DFT results

Task: estimate the r²SCAN+rVV10 result for MeOH adsorbed on α-cristobalite SiO2(101) with 4.9 OCH3 per nm² (molecularly adsorbed at 0.61 per nm²) (remark: distant slab atoms move, so it may depend on the cell's size).
Answer: d_min(H_ads···O_surf), nonbonded 2.31 Å, maximum change in O–H bond length upon adsorption 0.006 Å, maximum change in C–O bond length upon adsorption -0.005 Å and maximum change in C–H bond length upon adsorption 0.003 Å